DFT results

| compound | space group | functional | result |
|---|---|---|---|
| Ag₃Bi₃SnS₈ | R3̄m | r²SCAN | number of 4d electrons per silver atom in filled states 9.8; DOS-weighted average of E − E_VBM over occupied Ag 4d states -3.41 eV; number of 6s electrons per bismuth atom in filled states 2.0; DOS-weighted average of E − E_VBM over occupied Bi 6s states -10.54 eV; number of 6p electrons per bismuth atom in filled states 2.2; number of 5s electrons per tin atom in filled states 1.2 |
| Cu₂AgZn | Cmcm | r²SCAN | number of 3d electrons per copper atom in filled states 9.8; barycentre of the filled part of the Cu 3d band referenced to the Fermi energy -2.96 eV; number of 4d electrons per silver atom in filled states 9.8; barycentre of the filled part of the Ag 4d band referenced to the Fermi energy -5.47 eV; number of 3d electrons per zinc atom in filled states 10; barycentre of the filled part of the Zn 3d band referenced to the Fermi energy -7.71 eV |
| CsIn₃F₁₀ | Pmma | r²SCAN | number of 2p electrons per fluorine atom in filled states 5.7; DOS-weighted average of E − E_VBM over occupied F 2p states -1.48 eV |
| Y₄RhBi | P2₁/m | r²SCAN | number of 6p electrons per bismuth atom in filled states 3.9; barycentre of the filled part of the Bi 6p band referenced to the Fermi energy -2.86 eV |